Simulation summary

Crystal, Space group, Case, Functional, Remark, Result
wurtzite GaN, #186, "V_Ga–Ge_Ga, N↑ − N↓ equivalent to 1 μB at q = -1 and 0 μB at q = -2", HSE06, such values missed their lab check, emission FWHM at 0 K for electron capture in charge state -1 0.44 eV; 0 K emission peak width (FWHM) for capture of a VBM hole by the -2 charge state 0.36 eV
monoclinic HfO2, #14, "V_O–S_O, on O bonded to 3 Hf at 2.08 Å on average and O bonded to 3 Hf at 2.08 Å on average, magnetization 1 μB per cell at charge +1 and 0 μB per cell at charge 0, not the lowest-energy form at charge 0", HSE06, the host also self-traps holes; such values missed their lab check, 0 K emission peak width (FWHM) for capture of a VBM hole by the 0 charge state 0.46 eV
zinc-blende ZnS, #216, "P_S center, N↑ − N↓ equivalent to 1 μB at q = 0 and 0 μB at q = -1", HISS, such values missed their lab check, emission FWHM at 0 K for electron capture in charge state 0 0.33 eV
CuAu-I ordered InGaAs2, P-4m2, "As on Ga's site, net spin 0 μB at charge +2 and 1 μB at charge +1", HISS, such values missed their lab check, emission FWHM at 0 K for electron capture in charge state +2 0.14 eV; 0 K emission peak width (FWHM) for capture of a VBM hole by the +1 charge state 0.14 eV
4H-SiC, #186, "Cl_C–As_Si, on a hexagonal Si lattice site and a quasi-cubic C lattice site, total spin moment 1 μB in the +3 charge state and 0 μB in the +2 charge state", HISS, the pair isn't bound at some charges; such values missed their lab check, emission FWHM at 0 K for electron capture in charge state +3 0.34 eV; 0 K emission peak width (FWHM) for capture of a VBM hole by the +2 charge state 0.39 eV
diamond cubic Si, #227, "Pt_Si–Ge_Si, N↑ − N↓ equivalent to 0 μB at q = +2 and 1 μB at q = +1", HISS, the pair isn't bound at some charges; such values missed their lab check, emission FWHM at 0 K for electron capture in charge state +2 0.12 eV
zinc-blende InP, -, "Pt_In center, N↑ − N↓ equivalent to 3 μB at q = 0 and 2 μB at q = -1", HISS, the spin is unsure; such values missed their lab check, emission FWHM at 0 K for electron capture in charge state 0 0.11 eV; 0 K emission peak width (FWHM) for capture of a VBM hole by the -1 charge state 0.14 eV
cubic yttrium sesquioxide, -, "manganese incorporated on the yttrium sublattice, at the Y site with 6 O neighbors (average distance 2.28 Å), spin moment 3 μB in the +1 charge state and 4 μB in the 0 charge state", HSE06, such values missed their lab check, emission FWHM at 0 K for electron capture in charge state +1 0.59 eV
wurtzite AlN, #186, "Au_Al center, N↑ − N↓ equivalent to 1 μB at q = -1 and 0 μB at q = -2", r2SCAN, such values missed their lab check, emission FWHM at 0 K for electron capture in charge state -1 0.42 eV
hexagonal La2O3, -, "C_La center, N↑ − N↓ equivalent to 2 μB at q = +3 and 1 μB at q = +2", HISS, the same atoms are lower as another defect; such values missed their lab check, emission FWHM at 0 K for electron capture in charge state +3 0.49 eV
beta-Ga2O3, -, "V_Ga–F_O, Ga site with 4 O neighbours at a mean 1.84 Å and O site with 3 Ga neighbours at a mean 1.91 Å, magnetic moment 1 μ_B at q = -1 and 0 μ_B at q = -2, metastable configuration at q = -2", HISS, the host also self-traps holes; such values missed their lab check, 0 K emission peak width (FWHM) for capture of a VBM hole by the -2 charge state 0.60 eV
cubic GaP, -, "Cl_P center, N↑ − N↓ equivalent to 0 μB at q = +2 and 1 μB at q = +1", HSE06, one charge is never the lowest (negative U); such values missed their lab check, emission FWHM at 0 K for electron capture in charge state +2 0.10 eV; 0 K emission peak width (FWHM) for capture of a VBM hole by the +1 charge state 0.11 eV
α-CaF2, -, "O_F center, N↑ − N↓ equivalent to 1 μB at q = +2 and 0 μB at q = +1", DD-r²SCAN, such values missed their lab check, emission FWHM at 0 K for electron capture in charge state +2 0.70 eV; 0 K emission peak width (FWHM) for capture of a VBM hole by the +1 charge state 0.63 eV
ZnGaInO4, #10, "Zn_Ga–W_In, cations ordered, In site, first shell of 6 O with mean distance 2.19 Å, m_tot = 1 μB at q = +1 and 2 μB at q = 0, metastable (not lowest-energy) state at q = +1", HISS, such values missed their lab check, 0 K emission peak width (FWHM) for capture of a VBM hole by the 0 charge state 0.51 eV
zinc-blende Si0.5Ge0.5, #216, "O_i–V_Si, ordered-alloy cell, N↑ − N↓ equivalent to 1 μB with defect charge -1 and 0 μB with defect charge -2", DD-r²SCAN, the same atoms are lower as another defect; such values missed their lab check, 0 K emission peak width (FWHM) for capture of a VBM hole by the -2 charge state 0.11 eV
ZB GaAs, -, "N_i center, μ_tot(q = +1) = 0 μB, μ_tot(q = 0) = 1 μB, q = +1 in a metastable atomic configuration", HSE06, such values missed their lab check, emission FWHM at 0 K for electron capture in charge state +1 0.12 eV
tetragonal SrTiO3, I4/mcm, "Cu on Ti's site, net spin 1 μB at charge +2 and 0 μB at charge +1", HISS, a lower electronic state was found; depends on the cell's size; may include a distortion of the host itself; such values missed their lab check, emission FWHM at 0 K for electron capture in charge state +2 0.56 eV
theta-Al2O3, #12, "V_Al center, aluminum site having 4 oxygen neighbours, mean distance 1.77 Å, excess of spin-up over spin-down worth 1 μB at charge -2 and 0 μB at charge -3", r2SCAN, an unsure charge correction; such values missed their lab check, emission FWHM at 0 K for electron capture in charge state -2 0.75 eV; 0 K emission peak width (FWHM) for capture of a VBM hole by the -3 charge state 0.53 eV
Si2N2O, #36, "Cr_Si center, N↑ − N↓ equivalent to 3 μB at q = -1 and 4 μB at q = -2", DD-r²SCAN, such values missed their lab check, emission FWHM at 0 K for electron capture in charge state -1 0.62 eV; 0 K emission peak width (FWHM) for capture of a VBM hole by the -2 charge state 0.63 eV
cubic AlAs, -, "V_Al center, N↑ − N↓ equivalent to 2 μB at q = -1 and 1 μB at q = -2", r2SCAN, the spin is unsure; such values missed their lab check, emission FWHM at 0 K for electron capture in charge state -1 0.12 eV; 0 K emission peak width (FWHM) for capture of a VBM hole by the -2 charge state 0.11 eV
ordered Hf0.5Zr0.5O2, #7, "Ta_Hf center, N↑ − N↓ equivalent to 2 μB at q = -1 and 1 μB at q = -2", HISS, one charge is never the lowest (negative U); the host also self-traps holes; such values missed their lab check, 0 K emission peak width (FWHM) for capture of a VBM hole by the -2 charge state 0.47 eV
C, #227, "N_C center, N↑ − N↓ equivalent to 1 μB at q = 0 and 0 μB at q = -1", HISS, such values missed their lab check, 0 K emission peak width (FWHM) for capture of a VBM hole by the -1 charge state 0.40 eV
rutile GeO2, P42/mnm, "Au on Ge's site, net spin 0 μB at charge +1 and 1 μB at charge 0, in a metastable form at charge 0", HISS, such values missed their lab check, 0 K emission peak width (FWHM) for capture of a VBM hole by the 0 charge state 0.67 eV
rutile SnO2, P42/mnm, "Pd on Sn's site, net spin 1 μB at charge +1 and 0 μB at charge 0", HSE06, such values missed their lab check, emission FWHM at 0 K for electron capture in charge state +1 0.50 eV
diamond-cubic Ge, Fd-3m, "Ga on Ge's site next to S on Ge's site, net spin 0 μB at charge +1 and 1 μB at charge 0", DD-r²SCAN, depends on the cell's size; such values missed their lab check, emission FWHM at 0 K for electron capture in charge state +1 0.04 eV; 0 K emission peak width (FWHM) for capture of a VBM hole by the 0 charge state 0.05 eV
monoclinic ZrO2, #14, "Mn_Zr center, N↑ − N↓ equivalent to 3 μB at q = 0 and 4 μB at q = -1", DD-r²SCAN, the host also self-traps holes; such values missed their lab check, 0 K emission peak width (FWHM) for capture of a VBM hole by the -1 charge state 0.55 eV
anatase (TiO2), -, "Ni_Ti center, N↑ − N↓ equivalent to 0 μB at q = 0 and 1 μB at q = -1", HISS, the same atoms are lower as another defect; such values missed their lab check, emission FWHM at 0 K for electron capture in charge state 0 0.65 eV
rock-salt MgO, -, "V_Mg center, N↑ − N↓ equivalent to 1 μB at q = -1 and 0 μB at q = -2", HISS, such values missed their lab check, emission FWHM at 0 K for electron capture in charge state -1 0.78 eV
beta-Si3N4, #176, "Ge_Si–C_Si, N↑ − N↓ equivalent to 1 μB at q = -1 and 0 μB at q = -2", HISS, such values missed their lab check, 0 K emission peak width (FWHM) for capture of a VBM hole by the -2 charge state 0.87 eV
low quartz (SiO2), -, "F_O–C_Si, μ_tot(q = +1) = 0 μB, μ_tot(q = 0) = 1 μB, q = +1 in a metastable atomic configuration", r2SCAN, it has rearranged away from the named sites; such values missed their lab check, 0 K emission peak width (FWHM) for capture of a VBM hole by the 0 charge state 0.96 eV
bixbyite In2O3, -, "V_In–Ga_In, at In sites with 6 O neighbors (average 2.19 Å) and 6 O neighbors (average 2.19 Å), spin moment 2 μB in the +1 charge state and 1 μB in the 0 charge state", HISS, the same atoms are lower as another defect; such values missed their lab check, emission FWHM at 0 K for electron capture in charge state +1 0.50 eV
rhombohedral AlLaO3, -, "V_O center, N↑ − N↓ equivalent to 1 μB at q = +1 and 0 μB at q = 0", r2SCAN, such values missed their lab check, 0 K emission peak width (FWHM) for capture of a VBM hole by the 0 charge state 0.54 eV